First-principles data

When the H-Sc pair (H_i–Sc_Hf) in o-HfO2 (Pca21) (charge -2, C1 symmetry, local vibrational mode: the 2nd highest of 3) is calculated with DFT (r2SCAN), the KE(defect H)/KE(mode) is 0.97. We ran RPBE on r2SCAN+rVV10 geometries on a polar Pca2_1 Hf0.5Zr0.5O2(001) slab between the (111) faces of two iridium electrodes shorted together (8 cation layers, ordered cation arrangement, fcc iridium pseudomorphic to the film, single ferroelectric domain, abrupt junctions, P relative to centrosymmetric cubic fluorite) (remark: the same calculation in HSE06 missed its lab check; the electrode is strained by up to 6.7%) and found that its φBp at the interface where P points from the film into the electrode is 1.27 eV. We ran rev-vdW-DF2 on CH2N/Ti5Si3(0001) with mixed Si/Ti termination (remark: the program warned about an electronic state) and found that its adsorption-induced work function shift Δφ for a surface area of 1.44 nm² per adsorbate is -0.04 eV and its highest harmonic wavenumber of the adsorbate is 3033 1/cm. We ran harmonic transition-state theory on RPBE//rev-vdW-DF2 on the reaction Ru(Me-amd)2(CO)2* → Ru(CH3NC(CH3)NCH2)(Me-amd)(CO)2* + H* on Ru(10-15) precovered with 5.9 CH3 per nm² (1.69 nm² cell, Me-amd: N,N'-dimethylacetamidinate) (remark: the layer rearranges into a higher form than its reference, and a lower one may exist; the search may have missed a lower arrangement of the layer; may be too fast, as any rise to the separated fragments isn't counted) and found that its log10 γ (reaction probability per gas-phase collision with the surface, no blocking by the layer, 300 °C) is -51.1. When a free-standing (111) film of 6 cation layers cut from monoclinic (P21/c) Hf0.5Zr0.5O2 (Hf and Zr in alternate planes, bare, doped with 2 N for O and 1 O vacancy per 49 Å² cell, dopants in the second cation layer) is calculated with one-shot HSE06 on r2SCAN+rVV10 orbitals and geometries (remark: not checked against measurements; includes a lasting rearrangement of the host; the k-mesh can miss a band edge), the ionization potential (IP) at the face nearest the dopants is 6.92 eV, the IP (far surface) is 7.65 eV, the surface electron affinity on the side of the slab closer to the dopants is 1.97 eV, the electron affinity Eea of the film face away from the dopants is 2.71 eV and the theoretical band gap (counting any surface states) is 5.0 eV. When the reaction Si-C + CH3OH → Si-OCH3 + H-C of one molecule with one Si-C bond in amorphous SiOCN (hydrogen content 11 at.%, cell composition Si40O40N18C10H14) (single representative site, bond length 1.88 Å, nearest neighbors 2 O, 1 N and 1 C for the attacked Si and 2 H and 2 Si for the leaving C, whose other bonds lie at 106°, 106° and 129° to the breaking bond) is calculated with PBE0-D3(BJ) on r2SCAN+rVV10 geometries (remark: not checked against measurements; the glass is a bond-switching model), the pre-reactive complex energy relative to the separated reactants (free molecule and empty glass) is 0.06 eV. When Ir incorporated on the Ge sublattice (IrGe) in zinc blende Ge0.5Si0.5 is calculated with DD-RSH-CAM (remark: not converged with the cell's size; unreliable, as a larger cell changes the relaxation energy greatly), the Franck-Condon shift dFC for capture of a hole by a center of charge -1 is 0.29 eV. We ran harmonic transition-state theory on r2SCAN+rVV10//rev-vdW-DF2 on the reaction Ir(EtCp)(cod)* → Ir(cyclo[CCH2CH2CHCHCH2CH2CH])(EtCp)* + H* on Ir(211) precovered with 7.7 NH per nm² (1.82 nm² cell, cod: 1,5-cyclooctadiene) (remark: the same calculation in rev-vdW-DF2 missed its lab check on clean surfaces' barriers; any barrier to entering the layer is left out; may be too fast, as any rise to the separated fragments isn't counted) and found that its log10 γ (reaction probability per gas-phase collision with the surface, no blocking by the layer, 300 °C) is -0.4.